At the r²SCAN+D4 level, BiIn₂Cu in R3m shows an electronic density of states near the Fermi level (within about 0.2 eV) of 0.426 states/eV per atom and a mean magnitude of the group velocity on the Fermi surface of 9.119 10⁵ m/s. At the MGGAC level, AlIn₂Se₄ in I4̄ (+0.75% biaxial strain in the (001) plane) shows an electronic density of states near the Fermi level (within about 0.2 eV) of 0.348 states/eV per atom. At the PBEsol level, CuAu in Pm3̄m (-1.2% biaxial strain in the (001) plane) shows an electronic density of states near the Fermi level (within about 0.2 eV) of 0.303 states/eV per atom, a mean magnitude of the group velocity on the Fermi surface of 10.78 10⁵ m/s and an average in-plane stress (σxx + σyy)/2 (tensile > 0) of 0.950 GPa. According to r²SCAN, In₃Sb₂As in I4/mmm (+1.6% uniaxial strain along [110]) has an electronic density of states near the Fermi level (within about 0.2 eV) of 0.555 states/eV per atom, a strain energy Es of 2.211 meV/atom and a stress along the uniaxial loading direction (positive for tension) of 1.653 GPa. At the r²SCAN level, AlV₈ in Immm shows an electronic density of states near the Fermi level (within about 0.2 eV) of 1.272 states/eV per atom. According to PBEsol, GaMn₈ in I4/mmm has an electronic density of states near the Fermi level (within about 0.2 eV) of 1.206 states/eV per atom. At the HSE06 level, Al₅AgCu₄ in P4/mmm shows an electronic density of states near the Fermi level (within about 0.2 eV) of 0.254 states/eV per atom. According to r²SCAN, VBaSSe₂ in Amm2 (spins ferromagnetic) has an electronic density of states near the Fermi level (within about 0.2 eV) of 0.467 states/eV per atom, a spin polarisation in the vicinity of the Fermi level of 85.06 % and a maximum site-projected spin moment of 1.439 Bohr magnetons. At the r²SCAN+rVV10 level, Cu₆AgNi in P2/m (at 2.5 GPa) shows an electronic density of states near the Fermi level (within about 0.2 eV) of 0.341 states/eV per atom. At the rSCAN level, A15 trimolybdenum silicide in Pm3̄n (-4.5% uniaxial strain along [001]) (remark: doubtful) shows an electronic density of states near the Fermi level (within about 0.2 eV) of 0.473 states/eV per atom. According to r²SCAN, Cu₂Te₂Se in C2/m (on the lattice of Ag2Te2Se) has an electronic density of states near the Fermi level (within about 0.2 eV) of 0.690 states/eV per atom. According to r²SCAN, VZr₈ in I4/mmm has an electronic density of states near the Fermi level (within about 0.2 eV) of 1.515 states/eV per atom. According to r²SCAN, Mo₄NbAl₃ in P4/mmm (-1.5% biaxial strain in the (100) plane) has an electronic density of states near the Fermi level (within about 0.2 eV) of 0.553 states/eV per atom, a strain energy Es of 10.06 meV/atom and an average in-plane stress (σxx + σyy)/2 (tensile > 0) of -6.696 GPa. At the MVS level, Ag₃Ni₄Co in P4mm shows an electronic density of states near the Fermi level (within about 0.2 eV) of 0.979 states/eV per atom, a spin polarisation in the vicinity of the Fermi level of -68.02 % and a maximum site-projected spin moment of 2.056 Bohr magnetons. At the r²SCAN level, Ag₂Lu in P6/mmm (on the lattice of LuIn2) shows an electronic density of states near the Fermi level (within about 0.2 eV) of 0.680 states/eV per atom and a mean magnitude of the group velocity on the Fermi surface of 5.928 10⁵ m/s. According to r²SCAN+rVV10, PdHf₅ in Cmmm has an electronic density of states near the Fermi level (within about 0.2 eV) of 1.091 states/eV per atom. According to vdW-DF2, Ni₂Se in Cmcm has an electronic density of states near the Fermi level (within about 0.2 eV) of 1.298 states/eV per atom. At the PBEsol level, Sr4CaZn in P4/mmm (-2.4% biaxial strain in the (001) plane) shows an electronic density of states near the Fermi level (within about 0.2 eV) of 1.094 states/eV per atom, a strain energy Es of 4.113 meV/atom and an average in-plane stress (σxx + σyy)/2 (tensile > 0) of -0.721 GPa. According to HSE06, ordered Hf₁.₅Zr₀.₅CTe in P3m1 has an electronic density of states near the Fermi level (within about 0.2 eV) of 0.183 states/eV per atom. According to MGGAC, InZnF₆ in R3̄ (+2.4% uniaxial strain along [0001]) has an electronic density of states near the Fermi level (within about 0.2 eV) of 1.004 states/eV per atom. According to MS-B86bl, Ni₂PdCoSi₄ in Pm (-3% biaxial strain in the (001) plane) has an electronic density of states near the Fermi level (within about 0.2 eV) of 0.253 states/eV per atom, a strain energy Es of 23.61 meV/atom and an average in-plane stress (σxx + σyy)/2 (tensile > 0) of -10.38 GPa. According to r²SCAN, VTaSi in P4/nmm has an electronic density of states near the Fermi level (within about 0.2 eV) of 0.510 states/eV per atom, a Hill-averaged shear modulus GH of 65.13 GPa, an aggregate Young's modulus Y (VRH) of 177.7 GPa, an elastic stiffness coefficient c11 of 260.3 GPa, an elastic stiffness coefficient c12 of 257.0 GPa and an elastic stiffness coefficient c13 of 122.4 GPa. At the PBEsol level, Al₂Fe₃Ti in P4/mmm (-3.6% biaxial strain in the (001) plane, other dimensions held) shows an electronic density of states near the Fermi level (within about 0.2 eV) of 0.935 states/eV per atom, a spin polarisation in the vicinity of the Fermi level of -44.02 %, a maximum site-projected spin moment of 0.825 Bohr magnetons, a magneto-crystalline anisotropy energy per atom (positive values indicate an easy axis) of 0.007 meV/atom, a magnetocrystalline anisotropy energy density (positive for an easy axis) of 0.100 MJ/m³ and an orbital magnetic moment μL of the most magnetic species of 0.024 Bohr magnetons. According to OFR2, NiCoCr₄B₄ in Pmmm (-2% biaxial strain in the (100) plane) has an electronic density of states near the Fermi level (within about 0.2 eV) of 0.675 states/eV per atom. According to HSE06, Al₄CuAg₂ in R3m (-3% biaxial strain in the (0001) plane) has an electronic density of states near the Fermi level (within about 0.2 eV) of 0.249 states/eV per atom and an average in-plane stress (σxx + σyy)/2 (tensile > 0) of -5.411 GPa. According to r²SCAN+SOC, AlTaK₂O₆ in Fm3̄m (-4.5% uniaxial strain along [001], other dimensions held) has an electronic density of states near the Fermi level (within about 0.2 eV) of 0.576 states/eV per atom, a strain energy Es of 27.00 meV/atom and a stress along the uniaxial loading direction (positive for tension) of -17.73 GPa. According to PBEsol, InHgBa in C2/m (on the lattice of BaZnIn) has an electronic density of states near the Fermi level (within about 0.2 eV) of 0.690 states/eV per atom. According to revTPSS, La₂Sb in I4/mmm has an electronic density of states near the Fermi level (within about 0.2 eV) of 1.360 states/eV per atom. According to HSEsol+SOC, CoIr₂Nb in Ama2 has an electronic density of states near the Fermi level (within about 0.2 eV) of 0.365 states/eV per atom. According to r²SCAN, Cu₆SbSn in P6̄m2 has an electronic density of states near the Fermi level (within about 0.2 eV) of 0.229 states/eV per atom. According to PBEsol, Ru₈W in I4/mmm (+4.5% shear strain between [001] and [110]) has an electronic density of states near the Fermi level (within about 0.2 eV) of 1.078 states/eV per atom, a strain energy Es of 21.12 meV/atom and a stress in shear of 11.00 GPa. According to PBEsol, Au₈Ti in I4/mmm has an electronic density of states near the Fermi level (within about 0.2 eV) of 0.727 states/eV per atom.